Computed values

Crystal; Symmetry; System; Functional; Remark; Result
reaction of HF with the Si native oxide cluster model Si(OSiH3)3-H in water, breaking the Si–H bond; -; 3 further explicit waters, etchant at 1 mol/L, associative path; DLPNO-CCSD(T)/CBS//B3LYP-D4 plus ωB97M-V/SMD solvation; "this method missed its lab check; the change with temperature is unreliable"; log10 of the per-bond transition state theory rate in s⁻¹ at 80 °C in 1 M etchant -2.8
amorphous In-Si-Zn oxide (In:Si:Zn = 3:1:2); -; -; r²SCAN; "a learned potential made the glass; not checked against measurements"; "share of linked metal-oxygen polyhedra that share a corner 78 %; share of linked metal-oxygen polyhedra that share an edge 21 %; share of linked metal-oxygen polyhedra that share a face 1 %"
Ti(OiPr)4 adsorbed on bare bixbyite Y2O3(111); -; coverage 0.52 per nm², intact; r2SCAN+rVV10; -; "Bader net charge on the adsorbed molecule or its fragments -0.25 e; adsorption-induced vacuum level shift -0.57 eV"
bare Ru(0001); -; "C atom (in C8H10ORu; bonded to H, 2 C and Ru; one of 5 alike) of reacted RuCpEt(CO)2 (split into C8H10ORu (on Ru) and CO (on Ru)), coverage 0.99 per nm²"; r2SCAN ΔSCF on r2SCAN+rVV10 geometries; "not checked against measurements; other products may be lower; a charge-transfer final state, so the main line may lie higher"; "core-level C 1s binding-energy shift (relative to C bonded to H, 2 C and Ru in gaseous RuCpEt(CO)2, after adding the adsorbate-free surface's work function) -1.01 eV; final-state (screening) part of the C 1s shift (relative to C bonded to H, 2 C and Ru in gaseous RuCpEt(CO)2, after adding the adsorbate-free surface's work function) -1.93 eV"
*Ta(C2H5)F4 → *Ta(C2H4)F4 + *H on Al3Ta(110) (Al-terminated); -; -; harmonic transition-state theory on RPBE//rev-vdW-DF2; the barrier may be too low, as DFT didn't follow the whole path; "log10(kf/s⁻¹) at 200 °C 5.1; log10(kf/s⁻¹) at 300 °C 6.4; log10(kf/s⁻¹) at 400 °C 7.3; log10 kb (s⁻¹ per site, unit coverages) at 300 °C 7.8"
a-InGaZnO4 (6.9 OH/nm²); -; reacted SiCl4 (split into Cl3Si (on O) and Cl (on Ga)), coverage 0.86 per nm²; r2SCAN on r2SCAN+rVV10 geometries; "one small patch, and a learned potential made the glass; the surface is metastable, as it has a lower form; other products may be lower"; ΔE_vac relative to the adsorbate-free surface 0.13 eV
amorphous Si3N4 with 4.3 F and 4.3 NH per nm²; -; reaction aniline → NHPh* + H* (by N-H scission, opening one of the surface's Si-N bonds), 1.16 nm² cell, gas at 10 Pa; transition-state theory on ωB97M-V//r2SCAN+rVV10; "r2SCAN+rVV10 missed its lab check on sticking probabilities; its edge-sharing tetrahedra may be unusually reactive; one patch of a glass that a learned potential made; the product can fall back, so it assumes a further step that takes 1 s; the slab has a lower form"; "log10 of the net rate per site in s⁻¹ at 150 °C, ignoring competing reactions -4.7; log10 of the net rate per site in s⁻¹ at 250 °C, ignoring competing reactions -4.1; log10 of the net rate per site in s⁻¹ at 350 °C, ignoring competing reactions -4.2; log10 of the net rate per site in s⁻¹ at 450 °C, ignoring competing reactions -5.4"
the reaction CH3CH2C* → CH3CHC* + H* on Al/Sc-terminated Al3Sc(111); -; -; harmonic transition-state theory on r2SCAN+rVV10//rev-vdW-DF2; the same calculation in rev-vdW-DF2 missed its lab check on barriers; "log10(kf/s⁻¹) at 200 °C 9.3; log10(kf/s⁻¹) at 300 °C 10.0; log10(kf/s⁻¹) at 400 °C 10.5; log10 kb (s⁻¹ per site, unit coverages) at 300 °C 5.3"
In-Ga-O in the amorphous phase (In:Ga at. ratio 1:1); -; "Ga atom (bonded to 4 O; 3.83 Å from the defect) at an O vacancy holding one H (charge -1; as H on metal; the missing O was bonded to 4 In; nearest metals In at 2.1 Å, In at 2.3 Å, In at 2.3 Å, In at 2.6 Å and Ga at 3.1 Å)"; HSE06 on r2SCAN geometries; "such values missed their lab check; a learned potential made the glass; it may ionize in a larger cell; metals trap two of the electrons, and in HSE06 such forms are almost never as stable as charge +1"; quadrupole interaction constant C_Q of the ⁷¹Ga nucleus -13.5 MHz
gaseous MoCl3I⁺; -; doublet, cation of: trichloroiodomolybdenum; ωB97X-D3(BJ); -; "Hirshfeld partial charge on molybdenum 0.68 e; Hirshfeld charge on each Cl atom 0.04 e; Hirshfeld partial charge on iodine 0.22 e; unpaired spin population on molybdenum from Hirshfeld analysis 0.74; Hirshfeld spin population on each Cl atom 0.05; unpaired spin population on iodine from Hirshfeld analysis 0.07"
the reaction HCO* → CH* + O* on Mo(321); -; -; harmonic transition-state theory on RPBE//rev-vdW-DF2; -; "log10(kf/s⁻¹) at 200 °C 10.8; log10(kf/s⁻¹) at 300 °C 11.2; log10(kf/s⁻¹) at 400 °C 11.5; log10 kb (s⁻¹ per site, unit coverages) at 300 °C -2.1"
c-In2O3; -; Al_i defect, with the pure elements as reservoirs; rev-vdW-DF2 with HSE06 band edges; "a lower state may be missing; an unsure finite-size correction; not checked against measurements"; "formation energy with the Fermi level at midgap -4.31 eV; favoured charge state with the Fermi energy at the middle of the band gap 3 e"
the gas-phase dissociative electron attachment e⁻ + CoCp(CO) → CoCp⁻ + CO; -; -; r2SCAN-D4//ωB97X-D3(BJ); "not checked against measurements; a structure keeps a stray imaginary mode"; thermochemical reaction threshold ΔE(0 K) 1.60 eV
amorphous In-Ga-Zn-O (In:Ga:Zn = 1:3:2); -; "Ga atom (bonded to 4 O; 3.27 Å from the defect) at interstitial H (charge +1; as a hydroxyl; nearest metals Ga at 2.5 Å, In at 2.6 Å, Zn at 2.7 Å, Ga at 2.9 Å and Ga at 3.3 Å)"; LAK on r2SCAN geometries; "such values missed their lab check; a learned potential made the glass"; quadrupole interaction constant C_Q of the ⁷¹Ga nucleus 17.4 MHz
Si0.5Ge0.5(100)-(2×1), with one H on each dimer atom; -; AsH3 adsorbed, 1.22 nm² cell, gas at 10 Pa; transition-state theory on HSE06-D3(BJ)//r2SCAN+rVV10; "not checked against measurements; one random arrangement of the alloy"; log10 of the fractional coverage of physisorbed or chemisorbed intact molecules in equilibrium with the gas at 250 °C, not counting reactions -7.6
gas-phase dissociative ionization e⁻ + MoMe(CO)3 → MoMe(CO)2 + CO⁺ + 2 e⁻; -; -; CCSD(T)//ωB97X-D3(BJ); not checked against measurements; thermochemical reaction threshold ΔE(0 K) 15.58 eV
Ni50Ta50, amorphous phase; -; without spin; RPBE on rescaled r2SCAN cells; "not checked against measurements; a learned potential made the glass"; ρ 13.31 g/cm^3
wurtzite AlN; P63mc; vacancy of Al next to a vacancy of N, charge 0, atom: Al with 3 N at 1.80 to 1.82 Å, 2.3 Å from the defect; r2SCAN ΔSCF; such values missed their lab check, which had only other elements; initial-state contribution to the Al 2p core-level shift relative to the perfect crystal 1.09 eV
Si; -; N_i-Sb_Si, net spin 1 μB at charge +1 and 0 μB at charge 0; HISS; such barriers missed their lab check, and real ones can be far lower; Marcus barrier for hole capture in charge state 0 0.00 eV
reaction Ir(MeCp)* → Ir* + (MeCp)* on Ir(111); -; -; rev-vdW-DF2; "this method missed its lab check; DFT didn't follow the whole path"; transition-state energy relative to the adsorbed reactant 1.25 eV
amorphous SiO2 with 4.1 OH per nm², carrying the product of Ru(chd)(CO)3 → Ru(chd)(CO)2* + CO; -; reaction Ru(chd)(CO)2* + H2 → Ru(chd)(CO)2(H2) (which leaves the surface), 1.45 nm² cell; ωB97M-V//r2SCAN+rVV10; "not checked against measurements; one patch of a glass that a learned potential made; the precursor's own reaction is doubtful; the slab has a lower form"; "reaction energy to the adsorbed products, relative to the separated reactants -0.46 eV; ΔEr for non-interacting reactants going to non-interacting products 0.30 eV; energy required to desorb the gaseous product 0.77 eV"
amorphous In-Ga-Zn-O (In:Ga:Zn = 5:1:3); -; "O atom (bonded to 1 In, 1 Ga and 2 Zn; 3.30 Å from the defect) at interstitial H (charge +1; as a hydroxyl; nearest metals In at 2.6 Å, Zn at 2.6 Å, In at 2.6 Å, In at 2.6 Å and In at 2.7 Å)"; r²SCAN; "not checked against measurements; a learned potential made the glass; without the cell's charged background, about 0.2 eV higher per unit of positive charge; with the core hole its sign may differ"; "initial-state ΔBE(O 1s) vs. the O mean in the defect-free film 0.26 eV; change in the atom's initial-state O 1s binding energy on introducing the defect 0.08 eV"
gas-phase reaction SnHI3 → SnI3 + H; -; -; a collision-limit estimate on ωB97M(2)//PBE0-D3(BJ); not checked against measurements; "log10 k∞ (s⁻¹), upper bound, 200 °C -13.1; log10 k∞ (s⁻¹), upper bound, 300 °C -7.9; log10 k∞ (s⁻¹), upper bound, 400 °C -4.2"
gas-phase reaction ScCp2(SiH3) → ScCp2 + SiH3; -; -; PBE0-D3(BJ); -; "Sc-Si internuclear distance to the outgoing ligand in the undissociated reactant 2.734 angstrom; total Wiberg-Mayer bond order to the leaving ligand 0.73; relaxed force constant of the breaking bond 91 N/m; Σq_Bader over the atoms of the leaving ligand, reactant state -0.60 e; De (frozen fragment geometries) 273 kJ/mol"